Simulation summary

According to PBEsol, rhombohedral ordered MgS0.5Se0.5 [R-3m, rhombohedral] has a volume of 18.8 Å³/atom.
According to PET-OMAD-S (machine-learned potential), orthorhombic Ti5Pd [Cmmm, orthorhombic] has a volume of 16.0 Å³/atom.
At the PBEsol level, B5PAsSb3 [R3m] shows a volume of 15.7 Å³/atom.
According to PBEsol, trigonal ordered Sn0.5Ge0.5 [P-3m1, trigonal] has a volume of 28.6 Å³/atom.
At the HSE06 level, TiTa5 [C2/m] shows a volume of 17.9 Å³/atom.
At the HSE06 level, HfCuP [P-6m2] shows a volume of 14.8 Å³/atom.
At the HSE06 level, orthorhombic Rb2CdFCl3 [Immm, orthorhombic] shows a volume of 28.2 Å³/atom.
According to AM05, LiZnAsO4 [I-4] has a volume of 13.2 Å³/atom.
According to PBEsol, orthorhombic Re2CoSn3 [Cmmm, orthorhombic] has a volume of 19.0 Å³/atom.
At the HSE06+D3(BJ) level, triclinic WSeCl4 [P-1, triclinic] shows a volume of 25.5 Å³/atom.
At the HISS level, cubic VAl3 [Pm-3m, cubic] (pressure: 12 GPa) shows a volume of 13.2 Å³/atom.
At the SOGGA level, rhombohedral ordered In0.2Al0.8As0.2Sb0.8 [R3m, rhombohedral] shows a volume of 28.7 Å³/atom.
According to PET-MAD-S 1.6 (machine-learned potential), cubic ZrAuCu4 [F-43m, cubic] ((111) plane strained biaxially by -1.6%) has a volume of 13.4 Å³/atom.
According to BEEF-vdW, hexagonal Zr3CoNi2Si3 [P-62m, hexagonal] has a volume of 14.9 Å³/atom.
At the r2SCAN level, cubic Cd2AgSn [F-43m, cubic] shows a volume of 22.3 Å³/atom.
At the HSE06 level, monoclinic NaGaAs [C2/m, monoclinic] shows a volume of 23.4 Å³/atom.